{"formula": "monoclinic HfO2", "sg": "P21/c", "case": "interstitial Ti, charge +1, spin 1/2, about Ci symmetry, nucleus: Hf with 7 O at 2.03 to 2.24 Å, 3.3 Å from the atom with the most spin, mean of 2 alike", "xc": "HSE", "remark": "hardly checked against measurements for such a metal; the isotropic part lacks core polarization", "¹⁷⁷Hf isotropic hyperfine parameter a_iso [MHz]": 2.45, "b(¹⁷⁷Hf) in A∥ = a + 2b [MHz]": 0.17}